Simulation summary

crystal & space group & system & functional & remark & substitution energy [eV] \\
\hline
orthorhombic Sr$_{2}$Rh$_{4}$BiSb$_{3}$ & #21 & antimony-site arsenic (5-fold site), substitution level 1/9 & SG4 & doubtful: it includes the strain energy of another functional's geometry & 0.0 \\
triclinic NaH$_{4}$O$_{2}$I & #2 & iodine-site chlorine, substitution level 1/6 & MS0 & doubtful: it includes the strain energy of another functional's geometry & -0.7 \\